DFT results

With HSE06, as a correction to r²SCAN, we obtain for a (100)-oriented orthorhombic YMO surface an EA (HSE06) of 3.01 eV and an ionization potential from the HSE06 hybrid functional of 5.73 eV. With r2SCAN, we obtain for GdCu5 intermetallic (No. 191) a heat of formation of -0.17 eV per atom. With r2SCAN, we obtain for the (1-10) facet of silver mercury tin selenide (Ag4Hg3Sn2Se9) (No. 1) (remark: perhaps lowered by a distortion) a surface energy per unit area of 0.27 J/m^2. With the study of a defect (r²SCAN+rVV10, against HSE06's band edges), we obtain for interstitial Cl in Sb4Se3S3 (Pmc21) a formation energy of the defect with the Fermi level at mid-gap, under growth conditions that favour it of 0.99 eV and an interstitial formation energy at mid-gap (elemental reference) of -0.29 eV. Calculations on the (111) surface of TbFeSi2 (P21/m) with r2SCAN yield a surface energy per unit area of 1.35 J/m^2. Calculations on the (010) facet of niobium vanadium carbide (NbV3C2) (No. 74) with r2SCAN yield a surface energy per unit area of 2.74 J/m^2. Calculations on barium nickel oxide (Ba3NiO4) (No. 167) with r2SCAN yield an elongation ratio of the Wulff shape of 1, a flatness of the Wulff polyhedron of 1.18, a fraction of the Wulff shape covered by the predominant {hkl} family of 51 %, a weighted surface energy of the Wulff shape of 0.674 J/m^2, an energy of formation of a 5 nm nanocrystal of -2.273 eV per atom and an equilibrium crystal shape (ECS) sphericity Ψ of 0.95. Calculations on Ge1 Mg1 Mn1 O4 (No. 62) with HSE06 yield a calculated band gap of 3.41 eV.